At the DFT (r2SCAN) level, Sc3BiN (space group No. 63) shows a formation energy from the elements of -1.23 eV atom⁻¹. When CaAl2O4 (monoclinic, P21/c) is measured, the formation enthalpy is -2323 kJ/mol. According to PBE0, calcium ferrite-type CaAl2O4 (space group No. 62) has a formation energy from the elements of -3.14 eV atom⁻¹. At the DFT (r2SCAN) level, Ba2CeOsO6 (space group No. 225) shows a formation energy from the elements of -2.73 eV atom⁻¹. According to r²SCAN+rVV10, KTl3F4 (space group No. 129) has a formation energy from the elements of -2.13 eV atom⁻¹. According to r²SCAN+rVV10, defect stannite CdIn2Te4 has a formation energy from the elements of -0.47 eV atom⁻¹. According to HSEsol, BaSr3Te2Se2 (space group P4/nmm) has a formation energy from the elements of -2.12 eV atom⁻¹. According to DFT (r2SCAN), Zr4AlN2 (space group No. 63) has a formation energy from the elements of -1.29 eV atom⁻¹. At the DFT (r2SCAN) level, YMg7 (space group No. 215) shows a formation energy from the elements of 0.00 eV atom⁻¹. According to DFT (r2SCAN), TcGa2Al (space group P42/mnm) has a formation energy from the elements of -0.19 eV atom⁻¹. According to DFT (r2SCAN), MgMnCr5Te8 (space group No. 12) has a formation energy from the elements of -0.50 eV atom⁻¹. At the DFT (r2SCAN) level, antiperovskite Rb3AuO shows a formation energy from the elements of -0.75 eV atom⁻¹. At the DFT (r2SCAN) level, Cs2PbHf2O6 (space group No. 139) shows a formation energy from the elements of -2.66 eV atom⁻¹. Measurements on CrB2 (P6/mmm) find a formation enthalpy of -129.8 kJ/mol (hexagonal). According to DFT (r2SCAN), AlB2-type CrB2 (space group No. 191) has a formation energy from the elements of -0.35 eV atom⁻¹. At the hybrid DFT (HSE06) level, CdPtO3 (space group No. 148) shows a formation energy from the elements of -0.74 eV atom⁻¹. At the DFT (r2SCAN) level, Cd2ScTaO6 (space group P21/c) shows a formation energy from the elements of -2.60 eV atom⁻¹. At the DFT (r2SCAN) level, Rb8Sr8BiV7O32 (space group No. 1) shows a formation energy from the elements of -2.71 eV atom⁻¹.